Simulation summary

* wurtzite AlN in P63mc, interstitial Al, charge 0, Cs symmetry: RPBE at r²SCAN's lattice minimum Al-N bond distance at the defect in the 72-site cell with one k-point 1.853 Å